formula & case & method & remark & ²⁷Al isotropic hyperfine coupling constant [MHz] & ²⁷Al anisotropic hyperfine constant b (A∥ = a + 2b) [MHz] \\
\hline
w-AlN & lithium–gallium complex (Li$_\text{Al}$–Ga$_\text{Al}$), charge +1, spin 3/2, about Cs symmetry, nucleus: Al with 4 N at 1.87 to 1.90 Å, 1.9 Å from the atom with the most spin, mean of 2 alike & PBEsol on HSE06 geometries & the isotropic part lacks core polarization & -7.15 & 0.38 \\
sapphire (Al$_{2}$O$_{3}$) & substitutional calcium on the aluminum site, charge +1, spin 1, about C1 symmetry, nucleus: Al with 6 O at 1.80 to 2.05 Å, 2.0 Å from the atom with the most spin, mean of 2 alike & DD-PBE0 on HSE06 geometries & the isotropic part lacks core polarization & -8.07 & -0.29 \\